r2SCAN+rVV10 run on TiCl4 adsorbed on Ru(0001), with a quarter layer of O in hcp hollows (2×2), coverage 0.99 per nm², intact (remark: partly dissociated, with a bond stretched by over 18%; at best metastable, as a reacted form is lower in r2SCAN+rVV10; a bond of the surface opens) finished: shortest interfacial Ti-Ru bond, adsorbate Ti to substrate Ru = 3.00 Å, shortest interfacial Cl-Ru bond, adsorbate Cl to substrate Ru = 2.41 Å, shortest interfacial Ti-O bond, adsorbate Ti to substrate O = 1.71 Å, largest change in d(Ti–Cl) from the free to the adsorbed molecule = 0.536 Å